Crystal & Case & Functional & Remark & O 1s BE shift (initial state only) vs. mean O BE of the defect-free film [eV] & Initial-state chemical shift of the O 1s XPS binding energy from the same atom's defect-free value [eV] \\
\hline
amorphous InGaZnO4 & O atom (bonded to 2 In and 1 Ga; 3.10 Å from the defect) at an O vacancy holding two H (charge +2; as one H on metal and a hydroxyl; the missing O was bonded to 3 In and 1 Zn; nearest metals In at 1.8 Å, Zn at 2.0 Å, In at 2.4 Å, In at 2.6 Å and Ga at 3.5 Å) & r2SCAN meta-GGA & not checked against measurements; a learned potential made the glass; includes a lasting rearrangement of the glass; without the cell's charged background, about 0.2 eV higher per unit of positive charge; with the core hole its sign may differ & -0.29 & 0.10 \\
amorphous In-Ga-Zn-O (In:Ga:Zn = 2:1:1) & O atom (neighbours In at 2.05 Å (which has 5 O), In at 2.15 Å (5 O), Zn at 2.20 Å (4 O), In at 2.23 Å (6 O); 2.61 Å from the defect) at interstitial H (charge -1; as H on metal; nearest metals Zn at 1.7 Å, In at 1.9 Å, In at 2.6 Å, Zn at 2.7 Å and In at 3.0 Å) & r2SCAN meta-GGA & not checked against measurements; a learned potential made the glass; usually not the lowest form at this charge; without the cell's charged background, about 0.2 eV higher per unit of positive charge; with the core hole its sign may differ & -0.45 & -0.53 \\
amorphous In-Zn oxide (In:Zn = 1:1) & O atom (bonded to 2 In and 1 Zn; 3.42 Å from the defect) at an O vacancy holding one H (charge -1; as H on metal; the missing O was bonded to 4 In; nearest metals In at 1.9 Å, In at 2.1 Å, In at 2.3 Å, In at 2.6 Å and Zn at 3.1 Å) & r2SCAN meta-GGA & not checked against measurements; a learned potential made the glass; it may ionize in a larger cell; metals trap two of the electrons, and in HSE06 such forms are almost never as stable as charge +1; without the cell's charged background, about 0.2 eV higher per unit of positive charge; with the core hole its sign may differ & -0.63 & -0.04 \\
amorphous In-Zn-O with In:Zn = 2:1 & O atom (bonded to 4 In; to 3 In without the defect; 3.40 Å from the defect) at interstitial H (charge -1; as a hydroxyl; nearest metals Zn at 2.3 Å, Zn at 2.5 Å, In at 2.7 Å, In at 2.9 Å and In at 2.9 Å) & r2SCAN meta-GGA & not checked against measurements; a learned potential made the glass; it may ionize in a larger cell; metals trap two of the electrons, and in HSE06 such forms are almost never as stable as charge +1; includes a lasting rearrangement of the glass; without the cell's charged background, about 0.2 eV higher per unit of positive charge; with the core hole its sign may differ & -0.13 & -0.02 \\